{"compound": "Zn substituting for Al at the Σ5 (310)[001] symmetric tilt grain boundary in L12 Al3Sc", "system": "one solute atom per 1.06 nm²", "method": "DFT (PBEsol)", "remark": "not checked against measurements", "Rice-Wang change in the work of separation per solute atom (negative if embrittling) (solute at its most stable site on either fracture surface) [eV]": 0.13}